HfF4/H/Si0.5Ge0.5(100)-(2×1) with 1 ML H, i.e. one H per surface dimer atom, intact molecule, surface coverage 0.82 nm^-2 by ωB97M-V//r2SCAN+rVV10 (remark: not checked against measurements; one random arrangement of the alloy) → adsorption energy (negative if bound) -0.61 eV
w-AlN, lead-for-aluminum substitution by r²SCAN → unpaired-spin count for q = +1 0.0, unpaired-spin count for q = 0 1, unpaired-spin count for q = -1 0.0, m_loc(Pb), q = 0, PAW-sphere projection 0.15 Bohr magnetons